Simulation summary

SnCa2Se2S [No. 44] | r²SCAN+D3(BJ)-ATM (remark: doubtful: it includes the strain energy of another functional's geometry) | E_mix (ref. Ca2SnS3 and Ca2SnSe3, both Immm): 7.609 meV/atom